First-principles data

- reaction Me-amd* → CH3CNCH3* + CH3N* on Al-terminated θ-CuAl2(001), Me-amd: N,N'-dimethylacetamidinate: rev-vdW-DF2 d(C–N) at the transition state for the bond being cleaved 2.03 Å, magnitude of the imaginary vibrational wavenumber at the saddle point, slab kept rigid 254 cm⁻¹, Q_ads^TS (Bader, net) -2.37 e, ZPE difference between transition state and initial state -0.11 eV
- breakdown of CH2NH2 already adsorbed on Co/Si-terminated CoSi(100) into CH2* and NH2*: rev-vdW-DF2 d(C–N) at the transition state for the bond being cleaved 2.28 Å, magnitude of the imaginary vibrational wavenumber at the saddle point, slab kept rigid 245 cm⁻¹, Q_ads^TS (Bader, net) -0.72 e, ZPE difference between transition state and initial state -0.16 eV
- CH3NH2* → CH3* + NH2* on Si-terminated NbSi2(10-12): rev-vdW-DF2 d(C–N) at the transition state for the bond being cleaved 2.22 Å, magnitude of the imaginary vibrational wavenumber at the saddle point, slab kept rigid 532 cm⁻¹, Q_ads^TS (Bader, net) -0.47 e, ZPE difference between transition state and initial state -0.20 eV
- bond-breaking step that turns adsorbed HCN into adsorbed CH plus nitrogen adatom on Al/Ir-terminated IrAl(110): rev-vdW-DF2 d(C–N) at the transition state for the bond being cleaved 2.05 Å, magnitude of the imaginary vibrational wavenumber at the saddle point, slab kept rigid 373 cm⁻¹, Q_ads^TS (Bader, net) -1.78 e, ZPE difference between transition state and initial state -0.05 eV
- reaction CN* → C* + N* on Rh(111) precovered with 5.0 CH3C per nm², A = 1.01 nm²: rev-vdW-DF2 (remark: the barrier may be too low, as DFT didn't follow the whole path) d(C–N) at the transition state for the bond being cleaved 1.90 Å, magnitude of the imaginary vibrational wavenumber at the saddle point, slab kept rigid 238 cm⁻¹, Q_ads^TS (Bader, net) -0.91 e, ZPE difference between transition state and initial state -0.05 eV
- CH3NH2* → CH3* + NH2* on the Si-terminated C49-TiSi2(021) surface (a < c < b): rev-vdW-DF2 d(C–N) at the transition state for the bond being cleaved 2.27 Å, magnitude of the imaginary vibrational wavenumber at the saddle point, slab kept rigid 511 cm⁻¹, Q_ads^TS (Bader, net) -0.51 e, ZPE difference between transition state and initial state -0.20 eV
- CH3NH(ads) → CH3(ads) + NH(ads) on RhSi(011) with Si termination, MnP structure type, axes b < a < c: rev-vdW-DF2 d(C–N) at the transition state for the bond being cleaved 2.08 Å, magnitude of the imaginary vibrational wavenumber at the saddle point, slab kept rigid 491 cm⁻¹, Q_ads^TS (Bader, net) -0.86 e, ZPE difference between transition state and initial state -0.10 eV
- the reaction CNH2* → NH2* + C* on N-terminated ε-TaN(10-11): rev-vdW-DF2 d(C–N) at the transition state for the bond being cleaved 2.20 Å, magnitude of the imaginary vibrational wavenumber at the saddle point, slab kept rigid 418 cm⁻¹, Q_ads^TS (Bader, net) -1.42 e, ZPE difference between transition state and initial state -0.09 eV
- the reaction HCN* → CH* + N* on Al/Ni-terminated NiAl(110): rev-vdW-DF2 d(C–N) at the transition state for the bond being cleaved 1.97 Å, magnitude of the imaginary vibrational wavenumber at the saddle point, slab kept rigid 375 cm⁻¹, Q_ads^TS (Bader, net) -2.39 e, ZPE difference between transition state and initial state -0.05 eV
- N-transfer step from adsorbed NCCN to the Ru(0001) surface, NCCN* → CCN* + N*: rev-vdW-DF2 d(C–N) at the transition state for the bond being cleaved 1.83 Å, magnitude of the imaginary vibrational wavenumber at the saddle point, slab kept rigid 417 cm⁻¹, Q_ads^TS (Bader, net) -1.22 e, ZPE difference between transition state and initial state -0.05 eV
- bond scission of adsorbed CH2NH that gives CH2* and NH* on Si-terminated MoSi2(112) with the tetragonal crystal structure: rev-vdW-DF2 (remark: the surface itself rearranges) d(C–N) at the transition state for the bond being cleaved 2.31 Å, magnitude of the imaginary vibrational wavenumber at the saddle point, slab kept rigid 298 cm⁻¹, Q_ads^TS (Bader, net) -1.94 e, ZPE difference between transition state and initial state -0.11 eV
- the reaction CH3NCNCH2* → CH3NCN* + CH2* on Si-terminated CoSi2(111): rev-vdW-DF2 d(C–N) at the transition state for the bond being cleaved 2.13 Å, magnitude of the imaginary vibrational wavenumber at the saddle point, slab kept rigid 292 cm⁻¹, Q_ads^TS (Bader, net) -1.86 e, ZPE difference between transition state and initial state -0.09 eV
- CCN* → C2* + N* on the Si-terminated NiSi2(111) surface: rev-vdW-DF2 (remark: the surface itself rearranges; a much lower path may exist) d(C–N) at the transition state for the bond being cleaved 2.06 Å, magnitude of the imaginary vibrational wavenumber at the saddle point, slab kept rigid 370 cm⁻¹, Q_ads^TS (Bader, net) -3.32 e, ZPE difference between transition state and initial state -0.06 eV
- the reaction CNH* → NH* + C* on Mo(110): rev-vdW-DF2 d(C–N) at the transition state for the bond being cleaved 1.84 Å, magnitude of the imaginary vibrational wavenumber at the saddle point, slab kept rigid 536 cm⁻¹, Q_ads^TS (Bader, net) -1.53 e, ZPE difference between transition state and initial state -0.06 eV
- the reaction CH3NH* → CH3* + NH* on Si-terminated ZrSi2(021) (axes c < a < b): rev-vdW-DF2 d(C–N) at the transition state for the bond being cleaved 2.09 Å, magnitude of the imaginary vibrational wavenumber at the saddle point, slab kept rigid 601 cm⁻¹, Q_ads^TS (Bader, net) -1.10 e, ZPE difference between transition state and initial state -0.14 eV
- breakdown of CH3N(C)CH2C already adsorbed on Al/Co-terminated CoAl(110) into CH3NC* and CH2C*: rev-vdW-DF2 d(C–N) at the transition state for the bond being cleaved 2.21 Å, magnitude of the imaginary vibrational wavenumber at the saddle point, slab kept rigid 332 cm⁻¹, Q_ads^TS (Bader, net) -1.38 e, ZPE difference between transition state and initial state -0.14 eV
- the reaction CH2NH* → CH2* + NH* on Al-terminated γ-TiAl(110): rev-vdW-DF2 d(C–N) at the transition state for the bond being cleaved 1.86 Å, magnitude of the imaginary vibrational wavenumber at the saddle point, slab kept rigid 605 cm⁻¹, Q_ads^TS (Bader, net) -2.06 e, ZPE difference between transition state and initial state -0.09 eV
- CH2NH(a) → CH2(a) + NH(a) on the platinum (111) surface: rev-vdW-DF2 d(C–N) at the transition state for the bond being cleaved 2.18 Å, magnitude of the imaginary vibrational wavenumber at the saddle point, slab kept rigid 537 cm⁻¹, Q_ads^TS (Bader, net) -0.34 e, ZPE difference between transition state and initial state -0.13 eV
- breakdown of CH2NH2 already adsorbed on Ni/Si-terminated NiSi(111) into CH2* and NH2*: rev-vdW-DF2 d(C–N) at the transition state for the bond being cleaved 2.15 Å, magnitude of the imaginary vibrational wavenumber at the saddle point, slab kept rigid 438 cm⁻¹, Q_ads^TS (Bader, net) -1.11 e, ZPE difference between transition state and initial state -0.13 eV
- CH3N(CH2)CH3* → N(CH3)2* + CH2* on Al-terminated Al3Ta(110): rev-vdW-DF2 d(C–N) at the transition state for the bond being cleaved 2.37 Å, magnitude of the imaginary vibrational wavenumber at the saddle point, slab kept rigid 252 cm⁻¹, Q_ads^TS (Bader, net) -1.42 e, ZPE difference between transition state and initial state -0.15 eV